V2OH2F2 [C2/c, No. 15] was studied in r2SCAN+rVV10 (remark: doubtful: the cell and its end members may not have kept one structure), where its mixing energy relative to V2OF4 and V2OH4 in the C2/c structure equals 35.57 meV per atom.